Simulation summary

[r2SCAN] MgMn2Zn3Se6 (P-62m, #189) (remark: doubtful: the cell and its end members may not have kept one structure): enthalpy of mixing ΔH_mix from the P-62m end members MgMn5Se6 and MgZn5Se6 = 17.21 meV atom⁻¹